Calculated properties

| compound | space group | method | remark | mixing energy relative to CrPdNi$_{4}$ and CrPdFe$_{4}$ in the F$\bar{4}$3m structure [meV/atom] |
|---|---|---|---|---|
| NiFe$_{3}$PdCr | R3m, rhombohedral | AM05 | doubtful: it includes the strain energy of another functional's geometry | 20.07 |